Simulation summary

Crystal; System; Method; Remark; Nuclear quadrupole coupling constant C_Q of ⁶⁷Zn [MHz]
underdense amorphous InGaZnO4 of density 4.75 g/cm³; "Zn atom (bonded to 4 O; 3.79 Å from the defect) at an O vacancy holding one H (charge -1; as H on metal; the missing O was bonded to 1 In, 1 Ga and 1 Zn; nearest metals Zn at 1.6 Å, Ga at 2.0 Å, In at 2.5 Å, Ga at 3.2 Å and Zn at 3.7 Å)"; HSE06 on r2SCAN geometries; "such values missed their lab check; a learned potential made the glass; metals trap two of the electrons, and in HSE06 such forms are almost never as stable as charge +1"; -10.7